amorphous WSi<sub>2</sub> with one W atom replaced by Y, average over sites | RPBE on r²SCAN geometries (remark: not checked against measurements; a learned potential made the glass; sites were chosen for an easy hop of the host's atom) | vacancy-mediated migration barrier into an adjacent W vacancy 0.47 eV
amorphous W<sub>50</sub>Si<sub>20</sub>N<sub>30</sub> with one W atom replaced by Zn, average over sites | RPBE on r²SCAN geometries (remark: not checked against measurements; a learned potential made the glass; only 2 sites gave a value; sites were chosen for an easy hop of the host's atom) | vacancy-mediated migration barrier into an adjacent W vacancy 0.32 eV